First-principles data

crystal  symmetry  system  theory  result  measured
Co11Ga24Al  I4/mmm  -  r²SCAN  mass density 7.25 g/cm^3; E_hull (compound itself excluded from the hull) 53 meV per atom; cohesive energy (E_coh) 3.60 eV per atom; total density of states (TDOS) at E_F 0.42 per eV per atom  -
ilmenite-type MnSnO₃  R-3  -  r2SCAN+U  mass density 6.08 g/cm^3; E_hull (compound itself excluded from the hull) 1 meV per atom  -
Ca₂NiIn₈  P4/mmm  -  r²SCAN  mass density 6.78 g/cm^3; E_hull (compound itself excluded from the hull) 23 meV per atom; cohesive energy (E_coh) 2.90 eV per atom; total density of states (TDOS) at E_F 0.41 per eV per atom  -
Sr8Nb8O24N  Pmm2  no spin  r²SCAN  mass density 5.80 g/cm^3; cohesive energy (E_coh) 6.39 eV per atom; total density of states (TDOS) at E_F 0.196 per eV per atom  -
CeCuAl  P-62m  -  r²SCAN  mass density 6.33 g/cm^3; E_hull (compound itself excluded from the hull) 8 meV per atom; cohesive energy (E_coh) 4.18 eV per atom; total density of states (TDOS) at E_F 1.07 per eV per atom  -
SnV₂O₇  Pa-3  -  r²SCAN  mass density 3.27 g/cm^3; E_hull (compound itself excluded from the hull) 0 meV per atom; cohesive energy (E_coh) 5.54 eV per atom  -
Pb₂MgReO₆  Fm-3m  -  r²SCAN  mass density 9.54 g/cm^3; cohesive energy (E_coh) 5.00 eV per atom; total density of states (TDOS) at E_F 0.32 per eV per atom  -
Li₅ScO₄  P2/m  -  r²SCAN  mass density 2.73 g/cm^3; E_hull (compound itself excluded from the hull) 27 meV per atom; cohesive energy (E_coh) 4.79 eV per atom  -
KDyO2  R-3m  -  r²SCAN  mass density 6.07 g/cm^3; E_hull (compound itself excluded from the hull) -155 meV per atom  density = 5.95 g/cm³ (α-NaFeO2 type, powder, directly measured, not X-ray density)
Ce₃Mn₄Pb₄  Immm  -  r²SCAN  mass density 8.72 g/cm^3; E_hull (compound itself excluded from the hull) 90 meV per atom; cohesive energy (E_coh) 3.60 eV per atom; total density of states (TDOS) at E_F 0.70 per eV per atom  -
CuSbS3  P21/c  -  r2SCAN+rVV10  mass density 4.06 g/cm^3; E_hull (compound itself excluded from the hull) 152 meV per atom; cohesive energy (E_coh) 3.37 eV per atom  -
Ca₄RuO₆  R-3c  -  r²SCAN  mass density 4.25 g/cm^3; E_hull (compound itself excluded from the hull) 15 meV per atom; cohesive energy (E_coh) 5.56 eV per atom  -
Pt₉Ag₁₇Sn  R3m  -  r²SCAN  mass density 13.80 g/cm^3; E_hull (compound itself excluded from the hull) 39 meV per atom; cohesive energy (E_coh) 3.88 eV per atom; total density of states (TDOS) at E_F 0.36 per eV per atom  -
ScMgGa₂  Amm2  -  r²SCAN  mass density 4.40 g/cm^3; E_hull (compound itself excluded from the hull) 52 meV per atom; cohesive energy (E_coh) 3.29 eV per atom; total density of states (TDOS) at E_F 0.36 per eV per atom  -
ordered MgSe₀.₅S₀.₅  I-42d  -  r²SCAN  mass density 2.71 g/cm^3; E_hull (compound itself excluded from the hull) 22 meV per atom; cohesive energy (E_coh) 3.78 eV per atom  -
MgPtZn  Cmcm  -  r²SCAN  mass density 10.10 g/cm^3; cohesive energy (E_coh) 3.50 eV per atom; total density of states (TDOS) at E_F 0.272 per eV per atom  -
Co₈Si₁₅P  F-43m  no spin  r²SCAN  mass density 5.13 g/cm^3; cohesive energy (E_coh) 5.03 eV per atom; total density of states (TDOS) at E_F 0.309 per eV per atom  -
TiAl2  P63/mmc  -  r²SCAN  mass density 3.57 g/cm^3; E_hull (compound itself excluded from the hull) 78 meV per atom; cohesive energy (E_coh) 4.35 eV per atom; total density of states (TDOS) at E_F 0.27 per eV per atom  TiAl2 (I41/amd): density = 3.512 g/cm³ (X-ray density)
Mn₂Fe₃Al₄  P-3m1  no spin  r²SCAN  mass density 6.14 g/cm^3; cohesive energy (E_coh) 3.74 eV per atom; total density of states (TDOS) at E_F 1.334 per eV per atom  -
Ag₈Cd₄Si₄Te₇Se₈S  P1  -  r2SCAN+rVV10  mass density 5.66 g/cm^3; E_hull (compound itself excluded from the hull) 69 meV per atom; cohesive energy (E_coh) 3.19 eV per atom  -
RhSn₈Ge₁₅O₄₈  P1  -  r²SCAN  mass density 5.09 g/cm^3; E_hull (compound itself excluded from the hull) 118 meV per atom; cohesive energy (E_coh) 4.82 eV per atom  -
gamma-AgI  -  -  r2SCAN+rVV10  mass density 5.59 g/cm^3; E_hull (compound itself excluded from the hull) 20 meV per atom; cohesive energy (E_coh) 2.54 eV per atom  density = 5.68 g/cm³ (miersite, zincblende); AgI (phase not stated): cohesive energy = 109 kcal/mol (four-coordinate structure)
Th₅As₄Se  Immm  -  r2SCAN+rVV10  mass density 9.56 g/cm^3; E_hull (compound itself excluded from the hull) 2 meV per atom; cohesive energy (E_coh) 6.31 eV per atom; total density of states (TDOS) at E_F 0.58 per eV per atom  -
AgBiOS  P4/nmm  -  r2SCAN+rVV10  mass density 8.63 g/cm^3; E_hull (compound itself excluded from the hull) 8 meV per atom; cohesive energy (E_coh) 3.66 eV per atom  -